* orthorhombic MgZnO<sub>2</sub> (Pmc2₁) doped with Mo at 3.12% of the Zn sites, i.e. 6.6×10²⁰ Mo per cm³, ordered alloy, periodic array of neutral dopants, at the undoped r2SCAN lattice, site symmetry 1, no spin-orbit coupling: DFT-r2SCAN (remark: the same calculation in HSE06 missed its lab check; another form is close in energy, and other methods may prefer it) theoretical change in E<sub>g</sub> with doping (host-like valence edge to host-like conduction edge) -0.074 eV
* interstitial N at the coincidence interface of B20 CoSi(001) with two sheets of graphene, one solute atom per 0.77 nm², matched at 4:15 surface cells, rotated by 15°, graphene strained by 0.8% and -3%: rev-vdW-DF2 (remark: the same calculation in r2SCAN missed its lab check; an idealized interface, with no sites tried inside the graphene; the interface was relaxed in a higher electronic state) effect of solute on work of separation, per solute atom, Rice-Wang (positive = cohesion-enhancing, negative = embrittling), CoSi-side fracture surface carrying the solute -0.04 eV
* one Y atom on free-standing monolayer 1H-MoTe2 with O in place of one Te of the upper face: r2SCAN+rVV10 (remark: this method missed its lab check) E<sub>TS</sub> (through-sheet penetration, free atom = 0) -1.73 eV, formation energy of the pass-through transition state, referenced to bulk Y 2.60 eV, energy change from an adatom on the pristine sheet to the transition state for crossing the sheet 0.29 eV
* transition state for the gas-phase silylation reaction ReCl<sub>5</sub> + SiH<sub>4</sub> → Re(SiH<sub>3</sub>)Cl<sub>4</sub> + HCl, triplet path: ωB97X-D3(BJ) unsigned imaginary frequency ν<sub>i</sub> 744 cm^-1, length of the additional Re-H bond between the two reactants 1.85 Å, Mayer bond order of the extra rhenium–hydrogen bond connecting the two reactant fragments 0.25, length of the additional Cl-Si bond between the two reactants 2.89 Å, Mayer bond order of the extra chlorine–silicon bond connecting the two reactant fragments 0.12, Hirshfeld group charge Q of the atoms originating from the first reactant -0.12 e
* the aqueous reaction H2O + Cd(OH)(SH)(H2O)2 → H2S + Cd(OH)2(H2O)2, undissociated molecules at 1 mol/L in pure water, no explicit solvent: DLPNO-CCSD(T)/CBS//B3LYP-D4 plus ωB97M-V/SMD solvation (remark: checked against only a few measurements) change in Gibbs energy on reaction at 25 °C 67.7 kJ/mol
* amorphous Ta<sub>2</sub>O<sub>5</sub> surface at a coverage of 4.7 OH per nm², Cl atom (in CH3AlCl; bonded to Al; accepting an H bond from O) of the adsorbed product of the step O-H* + AlMe2Cl → O-AlMeCl* + CH4, coverage 0.79 per nm²: r2SCAN ΔSCF on r2SCAN+rVV10 geometries (remark: not checked against measurements; one small patch, and a learned potential made the glass; the surface is metastable, as it has a lower form; the product may have lower forms) core-level Cl 2p3/2 binding-energy shift relative to Cl bonded to Al in gaseous AlMe2Cl -2.28 eV, initial-state part of the Cl 2p3/2 shift (relative to Cl bonded to Al in gaseous AlMe2Cl) -1.07 eV, final-state (screening) part of the Cl 2p3/2 shift (relative to Cl bonded to Al in gaseous AlMe2Cl) -1.21 eV
* oxygen vacancy in amorphous In–Ga–Zn–O (In:Ga:Zn = 3:1:2), 168-atom sample no. 5: HSE06 (relaxed in HSE06) + transition-state theory with r2SCAN prefactors (remark: a learned potential made the glass; not checked against measurements; the highest saddle's energy is only estimated) activation energy for defect diffusion (charge +2, 100–400 °C) 1.06 eV, log10 of the Arrhenius prefactor of the diffusivity in cm²/s for charge +2 between 100 and 400 °C -1.2
* NbAl<sub>3</sub> intermetallic (I4/mmm), D022 structure, in shear on (110) along [1-11], other stresses relaxed: DFT-r2SCAN lowest phonon frequency at 21% shear strain (small-supercell wavevectors, translational modes excluded, negative if imaginary) -0.34 THz
* 2H-WS<sub>2</sub>, Cl<sub>S</sub>–Ta<sub>W</sub> center, 2H polytype, at the measured lattice, charge 0: DFT-r2SCAN QTAIM charge of a single S atom 2.5 Å away from the defect centre -0.75 e, average partial charge from Bader analysis of 2 sulfur atoms 2.6 Å away from the defect center -0.75 e, average partial charge from Bader analysis of 2 tungsten atoms 2.6 Å away from the defect center 1.31 e, average partial charge from Bader analysis of 3 sulfur atoms 3.4 Å away from the defect center -0.71 e, average partial charge from Bader analysis of 2 tungsten atoms 3.4 Å away from the defect center 1.33 e, average partial charge from Bader analysis of 2 sulfur atoms 4.1 Å away from the defect center -0.68 e
* amorphous InGaZnO_x (In/Ga/Zn molar ratio 1/2/1), O atom (bonded to 1 In, 1 Ga and 1 Zn; 2.95 Å from the defect) at interstitial H (charge +1; as a hydroxyl; nearest metals Ga at 2.4 Å, Ga at 2.5 Å, Zn at 2.9 Å, In at 3.1 Å and Ga at 3.2 Å): LAK on r2SCAN geometries (remark: such values missed their lab check; a learned potential made the glass; the sign means little, as η is near 1) ¹⁷O quadrupole coupling constant (C_Q) 4.69 MHz
* HfO2 (Pca21), Ta on Hf's site next to Y on Hf's site, charge +1, spin 1/2, about C1 symmetry, nucleus: Ta with 7 O at 1.92 to 2.25 Å, part of the defect, 4.84 Å from the atom with the most spin: DD-PBE0 on HSE06 geometries (remark: transition-metal guests' couplings missed their lab check; the electron may be partly the host's own; the isotropic part lacks core polarization) axial component b of the ¹⁸¹Ta hyperfine tensor (A∥ = A<sub>iso</sub> + 2b) 0.17 MHz
* hafnium zirconium oxide HfZrO<sub>4</sub> (Pc), Al<sub>Zr</sub>–Ti<sub>Hf</sub> center, an ordered alloy, in its lowest form at each charge: DD-r2SCAN (remark: the supercell may bias an open shell's anisotropy; not checked against measurements) linear strain dependence of the formation energy under in-plane biaxial tension on (001), defect charge -2, Fermi level pinned at the valence band edge 36 meV/%, dE_f/dε (uniaxial stress ∥ [100], tensile ε > 0, q = -2, E<sub>F</sub> = E<sub>VBM</sub>) -6 meV/%